wurtzite GaN, complex formed by a P atom occupying a N lattice site and a Ca atom occupying a Ga lattice site, charge 0, spin 1/2, about C3v symmetry, nucleus: Ga with 4 N at 1.94 to 1.95 Å, 4.48 Å from the atom with the most spin, mean of 6 alike; HSE06 hybrid DFT (remark: the isotropic part lacks core polarization); isotropic ⁶⁹Ga hyperfine coupling a: -6.99 MHz; axial ⁶⁹Ga hyperfine coupling b (A∥ = a + 2b): 1.14 MHz